Computed values

crystal  space group  functional  shear modulus [GPa]  Young's modulus [GPa]
W2TeSe3  R3m  r²SCAN+rVV10  33  79